4H-silicon carbide, As in an interstitial position (As_{i}), 4H polytype, neutral, 1 unpaired electron(s), 1e20 defects/cm³; PBEsol (partly with r²SCAN force constants) + T-matrix and Boltzmann transport (remark: the same calculation in r2SCAN missed its lab check; leaves out scattering by the defect's spin or reorientation; from a small supercell, whose images affect the defect strongly; rough, as a distortion around the defect is nearly unstable); in-plane (⊥ c) lattice thermal conductivity at room temperature 131 W/(m·K); lattice thermal conductivity along the c axis at room temperature 120 W/(m·K)